Calculated properties

Q: What does RPBE//rev-vdW-DF2 give for CHCCC adsorbed on the Ru(0001) surface (remark: the same calculation in rev-vdW-DF2 missed its lab check)?
A: The formation energy (against CH4(g) and H2(g)) is 6.36 eV.